Computed values

monoclinic Y6Si2SbTe3 [C2/m]
functional: r²SCAN+rVV10
L*: 66
CIELAB a*: 1
yellowness (b*): 3
chroma C*: 3

monoclinic Li2Ni3F8 [C2/m]
functional: r²SCAN+U
magnetic moment per atom: 0.46 μB per atom

triclinic CsRbFe2Br8 [P-1]
functional: r²SCAN+U+rVV10
electron occupation of the 5p subshell per cesium atom: 6.0
barycentre of the filled part of the Cs 5p band referenced to the valence band edge Ev: -6.54 eV
electron occupation of the 4p subshell per rubidium atom: 6.0
barycentre of the filled part of the Rb 4p band referenced to the valence band edge Ev: -9.25 eV
electron occupation of the 3d subshell per iron atom: 5.9
barycentre of the filled part of the Fe 3d band referenced to the valence band edge Ev: -5.31 eV

orthorhombic Nb5Ga2Sn [Fmmm]
functional: r2SCAN
Nb 4d PDOS at EF (states/eV/Nb atom): 0.91
Ga 4s PDOS at EF (states/eV/Ga atom): 0.016
Ga 4p PDOS at EF (states/eV/Ga atom): 0.17
Sn 5s PDOS at EF (states/eV/Sn atom): 0.022
Sn 5p PDOS at EF (states/eV/Sn atom): 0.14

orthorhombic YPdAu2 [Pmmn]
functional: r2SCAN
DOS at EF: 0.34 per eV per atom

CaZrSb [I4/mmm]
functional: r²SCAN+rVV10
Bader partial charge averaged over Ca sites: 1.35 e
Bader partial charge averaged over Zr sites: 0.59 e
Bader partial charge averaged over Sb sites: -1.94 e

triclinic C20H28N6O6 [P-1]
functional: r2SCAN
r²SCAN bandgap excluding SOC: 2.88 eV

tetragonal MgZr5Ru4 [P4/mmm]
functional: r2SCAN
electron occupation of the 4d subshell per zirconium atom: 3.0
zirconium 4d band centre (filled states only, Fermi level at zero): -2.55 eV
electron occupation of the 4d subshell per ruthenium atom: 7.4
ruthenium 4d band centre (filled states only, Fermi level at zero): -2.75 eV

orthorhombic NaCl·H2O [Pmma]
functional: r²SCAN+rVV10 shifted to the HSE06 gap
refractive index n along [100] at λ = 589 nm: 1.50
refractive index along the b axis at 589 nm: 1.55
refractive index along the c axis at 589 nm: 1.56

tetragonal RhZn2In [I4/mmm]
functional: r2SCAN
main component Vzz of the EFG tensor at Rh: -4.79 ×10²¹ V/m²
quadrupole asymmetry parameter for rhodium: 0.00
main component Vzz of the EFG tensor at Zn: -2.29 ×10²¹ V/m²
quadrupole asymmetry parameter for zinc: 0.00
magnitude of CQ(Zn): 6.76 MHz
highest nuclear quadrupole resonance frequency of zinc: 2.03 MHz

tetragonal MnPt6Zn [P4/mmm]
functional: r2SCAN
Bader partial charge averaged over Mn sites: 1.13 e
Bader partial charge averaged over Pt sites: -0.32 e
Bader partial charge averaged over Zn sites: 0.80 e

monoclinic La3Zn4Ge2 [C2/m]
functional: r2SCAN
unscreened free-carrier plasma energy ħω_p: 2.22 eV
lowest unscreened intraband plasma energy over electric-field directions: 1.65 eV
lowest bulk plasmon energy: 12.67 eV
total solar absorptance of an opaque surface: 49 %
visible light transmittance of a 10 nm film: 26 %
energy width ΔE of the hyperbolic window: 0.00 eV